Calculated properties

r²SCAN run on an O vacancy near the interface of amorphous HfO2 on amorphous InGaZn4O7, 2.7 Å into the amorphous InGaZn4O7 from interface 1 (remark: one site in one model; one charge is only metastable; the glass itself may hold the carrier; includes a wider rearrangement of the stack; a lower structure may be missing; the same calculation in HSE06 missed its lab check) finished: thermodynamic charge-state transition energy (+2/0) measured from the valence band top of amorphous InGaZn4O7 = 1.92 eV
TASK run on a-Al2O3/a-InGaZn4O7 interface with a nearby oxygen vacancy, a-Al2O3 side of interface 1, d = 0.2 Å (remark: one site in one model; a nearby site is lower; a lower state of another sort isn't counted; a lower structure may be missing; the same calculation in HSE06 missed its lab check) finished: thermodynamic charge-state transition energy (+2/0) measured from the valence band top of amorphous InGaZn4O7 = 1.81 eV